First-principles data

When the gas-phase abstraction Rh(C2H4)2(acac) + O → Rh(CH3C(O)CHC(CH2)O)(C2H4)2 + OH (acac: acetylacetonate) is calculated with ωB97X-D3(BJ), the first product's Hirshfeld charge on rhodium is 0.36 e, the d(O–H) of the new bond in the second product is 0.98 Å, the Mayer bond order of the second product's new oxygen–hydrogen bond is 0.99 and the partial atomic charge of oxygen in the second product (Hirshfeld method) is -0.17 e.